Calculated properties

Q: What does DFT (r2SCAN) give for CoPt in P4/nmm?
A: The width of hyperbolic range is 0.00 eV and the mean interband ε2 from 800 to 2500 nm is 50.

Q: What does DFT (r2SCAN) give for La2Mg3Ru2 in C2/m?
A: The width of hyperbolic range is 0.00 eV and the mean interband ε2 from 800 to 2500 nm is 41.

Task: estimate the DFT (r2SCAN) result for BaAu4Al4 in I4/m.
Answer: width of hyperbolic range 0.00 eV and mean interband ε2 from 800 to 2500 nm 32

Q: What does DFT (r2SCAN) give for CaLaAu3 in Cmcm?
A: The width of hyperbolic range is 0.00 eV and the mean interband ε2 from 800 to 2500 nm is 38.